Computed values

rutile titanium dioxide, Mn substituting for Ti, charge -1, spin 2, about D2h symmetry, nucleus: Ti with 6 O at 1.89 to 2.00 Å, 2.9 Å from the atom with the most spin, mean of 2 alike
functional: r2SCAN on HSE06 geometries
remark: hardly checked against measurements for such a metal; in a test radical the isotropic part was over 25% off the all-electron value
⁴⁷Ti Fermi contact term a_iso: -1.31 MHz
axial component of the ⁴⁷Ti hyperfine tensor, (A∥ − a_iso)/2: -0.17 MHz

tetragonal strontium titanate, Pd substituting for Ti, charge -2, spin 1, about Ci symmetry, nucleus: Ti with 6 O at 1.80 to 2.02 Å, 3.89 Å from the atom with the most spin, mean of 2 alike
functional: DD-PBE0 on HSE06 geometries
remark: hardly checked against measurements for such a metal; much of the isotropic part may be the PAW potential's error; some of the distortion may be the host's own; the orbital term is left out, and may be large
⁴⁷Ti Fermi contact term a_iso: -3.40 MHz